rhombohedral Ge₇SeTe₆ (R3), Ge_{Te} (q = 0) defect (site 1 of 2), 28-atom supercell, referenced to the pure elements by AM05 (remark: doubtful: it includes the strain energy of another functional's geometry) → E_f 1.52 eV
orthorhombic Mg₄S₂SeTe (Cmmm), V_{Se} (q = 0) defect, 32-atom supercell, referenced to the pure elements by PET-OMat-S (machine-learned potential) → E_f 3.92 eV
monoclinic Ga₅Al₂As₇ (Cm), V_{As} (q = 0) defect (site 2 of 7), 42-atom supercell, referenced to the pure elements by GGA-PBE (remark: doubtful: it includes the strain energy of another functional's geometry) → E_f 2.67 eV
BiSbSe₃, V_{Se} (q = 0) defect (next to 2 Bi and 1 Sb) in a sheet, 20-atom supercell, referenced to the pure elements by DFT-LDA (remark: doubtful: it includes the strain energy of another functional's geometry) → E_f 1.51 eV
hexagonal TaSnS₂ (P6₃/mmc), V_{Ta} (q = 0) defect, 32-atom supercell, referenced to the pure elements by PET-OMAD-S (machine-learned potential) → E_f 4.87 eV
rhombohedral CSi₃ (R3m), V_{Si} (q = 0) defect (next to 3 C), Si-rich limit, 28-atom supercell by GGA-PBEsol (remark: doubtful) → E_f -1.37 eV
triclinic Ge₅Si₃ (P1), V_{Si} (q = 0) defect (site 1 of 6), Si-rich limit, 32-atom supercell by SevenNet-l3i5 (machine-learned potential) → E_f 1.58 eV
ferroelectric lithium niobate, Liᵢ (q = 0) defect, 40-atom supercell, referenced to the pure elements by rSCAN (remark: doubtful: it includes the strain energy of another functional's geometry) → E_f -0.67 eV
monoclinic Rb₂Li₂SeS (P2₁/m), V_{Se} (q = 0) defect, 24-atom supercell, referenced to the pure elements by r2SCAN meta-GGA → E_f 5.08 eV
trigonal Cd₂Zn₄Se₃Te₃ (P3m1), V_{Te} (q = 0) defect (site 1 of 3), 36-atom supercell, referenced to the pure elements by WC (remark: doubtful: it includes the strain energy of another functional's geometry) → E_f 2.81 eV
triclinic InAl₅As₆ (P1), Liᵢ (q = 0) defect, 24-atom supercell, referenced to the pure elements by r2SCAN meta-GGA → E_f 0.59 eV
orthorhombic Li₂BaSi (Pmmn), V_{Ba} (q = 0) defect, 32-atom supercell, referenced to the pure elements by GGA-PBE → E_f 2.21 eV
monoclinic InGaAlSb₂As (Pm), As_{Sb} (q = 0) defect (site 2 of 4), 24-atom supercell, referenced to the pure elements by DFT-LDA (remark: doubtful: it includes the strain energy of another functional's geometry) → E_f -0.29 eV
rhombohedral TiHf₃C₃N (R3m), V_{C} (q = 0) defect (site 2 of 3), 32-atom supercell, referenced to the pure elements by SevenNet-0 (machine-learned potential) → E_f 1.38 eV
rhombohedral InGaAl₂Se₆ (R3), V_{Se} (q = 0) defect (site 1 of 2), 30-atom supercell, referenced to the pure elements by r2SCAN meta-GGA → E_f 2.12 eV
trigonal Sn₃Si₈Ge (P31m), Ge_{Si} (q = 0) defect (next to 1 Ge, 2 Si and 1 Sn), 36-atom supercell, referenced to the pure elements by PET-MAD-S 1.6 (machine-learned potential) → E_f -0.15 eV
trigonal Hf₂ZrSe₆ (P3̄m1), V_{Zr} (q = 0) defect, 36-atom supercell, referenced to the pure elements by PBE+D3(BJ) → E_f 7.12 eV
MgGa2GeN4 (I-4), neutral Ge vacancy, 40-atom cell, from the pure elements by GGA-PBE (remark: doubtful: it includes the strain energy of another functional's geometry) → E_f 8.49 eV
monoclinic Sn₂Si₃Ge₅ (Cm), V_{Ge} (q = 0) defect (site 2 of 3), 30-atom supercell, referenced to the pure elements by DFT-LDA (remark: doubtful: it includes the strain energy of another functional's geometry) → E_f 2.28 eV
WMoN2 (P63/mmc), neutral Mo-on-W antisite, under +0.75% of biaxial strain in the (0001) plane (on the ordered crystal's own axes), 32-atom cell, from the pure elements by SCAN (remark: doubtful: it includes the strain energy of another functional's geometry) → E_f -0.75 eV
hexagonal MoWS₄ (P6̄m2), W_{Mo} (q = 0) defect, referenced to the elemental phases, 24 atoms per supercell, biaxial ε∥ = +1.6% in (0001) by DFT-LDA (remark: doubtful: it includes the strain energy of another functional's geometry) → E_f 0.24 eV
hexagonal TiMoSe₂Te₂ (P6̄m2), V_{Ti} (q = 0) defect, 24-atom supercell, referenced to the pure elements by PET-MAD-S 1.6 (machine-learned potential) (remark: doubtful: it includes the strain energy of another functional's geometry) → E_f 2.72 eV
GaAlN2 (P3m1), neutral Al-on-Ga antisite (site 1 of 2), 32-atom cell, from the pure elements by MACE-MPA-0 (machine-learned potential) → E_f -1.87 eV
copper (Cu), Hᵢ (q = 0) defect, 27-atom supercell, referenced to the pure elements by GGA-PBE (remark: doubtful: it includes the strain energy of another functional's geometry) → E_f 0.43 eV